PBEsol gives a neutral Au-on-Ag antisite (Au(Ag)) in La3Au2Ag3 (space group P-62m, No. 189) (24-atom cell, chemical potentials of the pure elements) a defect formation enthalpy ΔH_f of -0.8 eV.
PBEsol gives the (0 1 0) face of ordered Cd0.4Zn0.6S (space group Cm, No. 8) (3.9 Å thin film) a specific surface energy of 0.4 J/m2.
r2SCAN+SOC gives Sn-site Cd (Cd(Sn)) in La2Ga2Sn (space group P4/mbm, No. 127) (1-in-6 replacement) a density of states N(E) averaged over approximately E_F ± 0.4 eV of 0.562 states/eV per atom.
LDA gives the (1 1 0) face of Cu2SiSeTe2 (space group Cmc2_1, No. 36) (12.1 Å thin film) (remark: doubtful: it includes the strain energy of another functional's geometry) a specific surface energy of 0.4 J/m2.
rev-vdW-DF2 predicts that a neutral vacant Sr site (Va(Sr)) (12-fold site) in Sr3Pd4Sb4 (space group Pmmm, No. 47) (33-atom supercell) has a density of states N(E) averaged over approximately E_F ± 0.4 eV of 0.404 states/eV per atom.
RS-DDH predicts that Mn substituting for Si in thortveitite (Sc2Si2O7) (space group C2/m) (1 in 6) has a calculated maximum gap around the Fermi energy of 3.952 eV, a calculated energy of the lowest unoccupied state relative to the highest occupied state of 3.952 eV, a total spin magnetic moment of the cell of 3 Bohr magnetons and a maximum spin magnetic moment on a single atom of 2.750 Bohr magnetons.
PBEsol gives Ge-site As (As(Ge)) (9-fold site) in Ca5Ge3 (space group I4/mcm, No. 140) (1-in-12 replacement) a substitutional energy of -1.2 eV.
r²SCAN gives Rb2PdF3Br (space group Amm2, No. 38) (remark: doubtful) an orientationally averaged effective hole mass (harmonic average) of 2.393 m_e.